DFT results

We ran optPBE-vdW on a (100) slab of HgCd4O5 in No. 12 (9.6 Å film) and found that its N(E) within ~0.2 eV of EF is 0.300 states/eV per atom.
We ran r2SCAN+D4+SOC on Ag3Te in No. 139 and found that its N(E) within ~0.2 eV of EF is 0.144 states/eV per atom.
We ran r2SCAN+rVV10 on CoNb2 in No. 140 and found that its N(E) within ~0.2 eV of EF is 0.851 states/eV per atom.
When In2CuPd3 in No. 123 is calculated with rev-vdW-DF2, the N(E) within ~0.2 eV of EF is 0.385 states/eV per atom.
We ran rev-vdW-DF2 on a free-standing 2D crystal of ReW2S5Se in No. 8 (1 layer) and found that its N(E) within ~0.2 eV of EF is 0.469 states/eV per atom.
We ran GGA-PBEsol on a (100) slab of Ru2Cr in No. 62 (5.1 Å film) and found that its N(E) within ~0.2 eV of EF is 1.213 states/eV per atom.
We ran GGA-PBEsol on a (100) slab of MoNb7 in No. 139 (11.5 Å film) and found that its N(E) within ~0.2 eV of EF is 1.101 states/eV per atom.
When Zn3Ni2IrLa3 in No. 189 is calculated with r²SCAN, the N(E) within ~0.2 eV of EF is 0.624 states/eV per atom.
When a (101) slab of Cr2LaP2 in No. 139 (3.6 Å film) is calculated with rMS-RPBEl, the N(E) within ~0.2 eV of EF is 0.613 states/eV per atom, the spin polarisation near the Fermi level is 55.01 % and the largest atomic spin magnetic moment is 0.485 Bohr magnetons.
When a (100) slab of InZr5 in No. 65 (6.6 Å film) is calculated with GGA-PBEsol, the N(E) within ~0.2 eV of EF is 1.466 states/eV per atom.
We ran r²SCAN on the (110) surface of Hf5Rh4Cu in P4/mmm (4.6 Å film) (remark: doubtful) and found that its N(E) within ~0.2 eV of EF is 0.691 states/eV per atom.
When a (100) slab of Zn2Cu4Y in No. 139 (9.5 Å film) is calculated with r²SCAN (remark: doubtful), the N(E) within ~0.2 eV of EF is 0.379 states/eV per atom.
We ran BLYP on Zn4Rh5Mg in No. 123 and found that its N(E) within ~0.2 eV of EF is 0.645 states/eV per atom.
When a thin film exposing the (0001) face of Bi2Ti6N (about 14 Å thick (on the ordered crystal's own axes), with Sc for the outermost Bi) is calculated with BEEF-vdW (remark: doubtful: the cells may be in different spin or electronic states, so their differences needn't come from the stated change), the N(E) within ~0.2 eV of EF is 1.317 states/eV per atom.
When a (100) slab of Ag2BaBSe4 in No. 121 (6.8 Å film) is calculated with HSE, the N(E) within ~0.2 eV of EF is 0.276 states/eV per atom.
We ran GGA-PBEsol on Bi2Ir in No. 12 and found that its N(E) within ~0.2 eV of EF is 0.505 states/eV per atom, its shear modulus (VRH average) is 16.77 GPa, its Young's modulus (Voigt–Reuss–Hill average) is 45.43 GPa, its Poisson's ratio from the Hill-averaged bulk and shear moduli is 0.354, its isotropic aggregate VP is 2.355 km s⁻¹ and its vt (polycrystal) is 1.119 km s⁻¹.
We ran r²SCAN on a thin film exposing the (101) face of Ag2RhMg3 (about 9 Å thick (on the ordered crystal's own axes)) (remark: doubtful) and found that its N(E) within ~0.2 eV of EF is 0.344 states/eV per atom.
When AuPt2 in No. 164 is calculated with WC, the N(E) within ~0.2 eV of EF is 1.205 states/eV per atom and the average vF is 4.096 10⁵ m/s.
When a (110) slab of ZnCo3 in No. 123 (8.9 Å film) is calculated with LDA, the N(E) within ~0.2 eV of EF is 1.342 states/eV per atom, the spin polarisation near the Fermi level is -67.85 % and the largest atomic spin magnetic moment is 1.797 Bohr magnetons.
We ran r2SCAN+rVV10 on a (110) slab of NiTa8 in No. 139 (6.7 Å film) and found that its N(E) within ~0.2 eV of EF is 1.227 states/eV per atom.
When Hf2SiAsTe2 in No. 115 is calculated with r2SCAN+D3(BJ), the N(E) within ~0.2 eV of EF is 0.215 states/eV per atom.
We ran GGA-PBEsol on a (11-20) slab of BiHf4AsP2 in No. 187 (5.6 Å film) and found that its N(E) within ~0.2 eV of EF is 0.414 states/eV per atom.
We ran r²SCAN on a (110) slab of Cu2V in No. 139 (8.8 Å film) and found that its N(E) within ~0.2 eV of EF is 0.888 states/eV per atom.
We ran r2SCAN+D3(BJ) on a (111) slab of In2Pd in No. 225 (11.0 Å film) (remark: doubtful) and found that its N(E) within ~0.2 eV of EF is 0.583 states/eV per atom.
We ran GGA-PBEsol on Al2ZnLa4 in No. 166 and found that its N(E) within ~0.2 eV of EF is 0.989 states/eV per atom, its shear modulus (VRH average) is 15.83 GPa, its Young's modulus (Voigt–Reuss–Hill average) is 42.23 GPa, its C11 is 69.61 GPa, its C12 is 40.18 GPa and its C13 is 20.21 GPa.
When a (100) slab of Sn2InY2 in No. 127 (7.7 Å film) is calculated with HISS (remark: doubtful), the N(E) within ~0.2 eV of EF is 0.346 states/eV per atom.
We ran r²SCAN on the (11-20) surface of Ta2NbCN2 in P3m1 (4.4 Å film) and found that its N(E) within ~0.2 eV of EF is 0.819 states/eV per atom.
When the (100) surface of Ti2Co in I4/mmm (11.8 Å film) is calculated with r²SCAN, the N(E) within ~0.2 eV of EF is 0.844 states/eV per atom, the spin polarisation near the Fermi level is 8.62 % and the largest atomic spin magnetic moment is 1.244 Bohr magnetons.
We ran HISS on a (010) slab of V3C in No. 62 (13.1 Å film) and found that its N(E) within ~0.2 eV of EF is 0.490 states/eV per atom.
We ran r²SCAN on a thin film exposing the (010) face of SnAg4Au (about 9 Å thick (on the ordered crystal's own axes)) and found that its N(E) within ~0.2 eV of EF is 0.326 states/eV per atom.
We ran GGA-PBEsol on a (10-10) slab of Al3AuY3Si2 in No. 189 (6.0 Å film) and found that its N(E) within ~0.2 eV of EF is 0.302 states/eV per atom.
When a (100) film of Sr6MgAg (about 9 Å thick ({110} on the underlying tetragonal axes), with Cd for the outermost Mg) is calculated with r²SCAN, the N(E) within ~0.2 eV of EF is 1.135 states/eV per atom.